First-principles data

Compound, Case, Method, Shortest bond from adsorbate C to surface Ru [Å], Longest Ru-C bond length within the adsorbate [Å], Longest C-C bond length within the adsorbate [Å]
Ru(C6H6)(chd) adsorbed on Ru(10-11), "chd: 1,3-cyclohexadiene", rev-vdW-DF2, 2.23, 2.37, 1.54